Computed values

We ran GFN1-xTB (tight binding) on ordered W0.5Mo0.5S2 (P-3m1, No. 164) (remark: doubtful: it relaxed to a cell whose proportions differ from the given one's by over 8%) and found that its V/N is 17.3 Å³ per atom.
When WMn (Cmmm, No. 65) is calculated with LDA, the magnetic moment is 0.57 Bohr magnetons per atom.
When W3VGeSi7 (I4mm, No. 107) is calculated with r²SCAN (remark: doubtful: it includes the strain energy of another functional's geometry), the formation enthalpy is -0.27 eV atom⁻¹.
We ran PBE+U on YBiV2O8 (I-4m2, No. 119) and found that its formation enthalpy is -2.68 eV atom⁻¹.